First-principles data

formula & symmetry & system & theory & result \\
\hline
scandium indium nitride Sc$_{5}$InN$_{6}$ & P2/m, #10 & Sn-for-Sc substitution (Sn$_{\mathrm{Sc}}$) (site 3 of 3), 1 of 10 replaced & PBEsol & energy of substitution 5.00 eV \\
zirconium osmium arsenide ZrOsAs & P$\bar{6}$2m, #189 & - & r2SCAN & a 6.573 Å; lattice parameter c 3.978 Å; theoretical density 11.93 g/cm^3; mean nearest-neighbor separation 2.610 Å; shortest interatomic distance d$_{min}$ 2.533 Å \\
Hf6RuIn2 & P-62m & - & r²SCAN+SOC & N(E) within ~0.4 eV of E$_{F}$ 0.950 states/eV per atom \\
Fe2CoPt & I-4m2 & (100) surface, 5.4 Å film & HISS & computed energy band gap 0.00 eV \\